We ran HSE06 on a N-on-O substitution adjacent to an Y monovacancy (N_O–V_Y) in cubic Y₂O₃ (charge +1, spin 1/2, on the Y site with 6 O at a mean 2.28 Å, about C1 symmetry, nucleus: Y with 6 O at 2.16 to 2.80 Å, 3.72 Å from the atom with the most spin) (remark: the isotropic part lacks core polarization) and found that its smallest-magnitude principal value of the ⁸⁹Y hyperfine tensor is -0.66 MHz, its intermediate-magnitude principal component of A(⁸⁹Y) is -0.69 MHz and its ⁸⁹Y hyperfine A-tensor eigenvalue of largest magnitude is -1.34 MHz.